Computed values

compound  system  functional  Mo 3d5/2 binding energy (referenced to the Fermi level, calibrated to one measured line) [eV]  Mo 3d5/2 core-level shift with respect to the substrate line [eV]
Mo(110) slab with a p(2×1) array of O adatoms in threefold-coordinated hollows (½ monolayer)  surface Mo atom (bonded to 2 O and 10 Mo, and to O of the adsorbate; 1.1 Å below the adsorbate-free surface's top heavy atom) beside intact adsorbed acetone, adsorbed at an areal density of 0.89/nm²  PBEsol ΔSCF on r2SCAN+rVV10 geometries  228.35  0.46